RuTaO4 (space group I41md), 99Ru Mössbauer spectrum
functional: DFT (r2SCAN)
isomeric shift of ruthenium referred to Ru metal: -0.55 mm/s
Ru quadrupole interaction eQV_zz: 0.62 mm/s
electric field gradient (EFG) Vzz at ruthenium nuclei: 7.96 ×10²¹ V/m²
EFG asymmetry parameter η at the Ru site: 0.46

tetragonal ScZrRuCu (space group P4mm), 99Ru Mössbauer spectrum
functional: DFT (r2SCAN)
isomeric shift of ruthenium referred to Ru metal: 0.00 mm/s
Ru quadrupole interaction eQV_zz: 0.25 mm/s
electric field gradient (EFG) Vzz at ruthenium nuclei: 3.23 ×10²¹ V/m²
EFG asymmetry parameter η at the Ru site: 0.00